Task: estimate the the study of doping limits (r²SCAN+rVV10, against HSE06's band edges) result for In2TeS4 (I4/m).
Answer: EC − EF at the n-type doping limit 0.73 eV, p-type doping limit above the VBM 0.61 eV and larger of the doping-limit offsets EC − E_lim(n) and E_lim(p) − EV 0.73 eV

Task: estimate the r²SCAN+rVV10 result for Sc2TiO5 (Cmcm).
Answer: bulk modulus B0 179 GPa

Measurements on Fe0.75Rh0.25 (alloy) find a saturation moment per atom of 2.39 μB (0 K).
Task: estimate the DFT (r2SCAN) result for Fe3Rh (Fm-3m).
Answer: highest magnetic moment on any atom 3.12 Bohr magnetons, saturation magnetisation μ_0M_s 2.22 T, abs(P(EF)) 36 % and energetic preference for ferromagnetism over the lowest-lying alternative ordering 231 meV per magnetic atom

Q: What does DFT (r2SCAN) give for intermetallic TiPdCu2 (Pmmn)?
A: The enthalpy of formation is -0.31 eV per atom.